Calculated properties

- K2SrBeI4Br2 (Cmc21): r2SCAN shear elastic modulus 5 GPa, Young's modulus of elasticity 12 GPa
- orthorhombic GdBiFe2O6 (Pmn21, no. 31): HSE06, on the structure from r2SCAN, of the electrons alone, at long wavelengths HSE06 birefringence 0.022, n (HSE06) 2.457
- monoclinic CsHgScSe3 (P21/m, no. 11): HSEsol calculated Eg^dir 1.95 eV, calculated band gap with SOC 1.84 eV, theoretical density 5.75 g/cm3, formation energy with respect to competing phases 40 meV/atom
- KLi11B2P2(PO4)4 (Imm2): r2SCAN+rVV10 E_form -2.27 eV/atom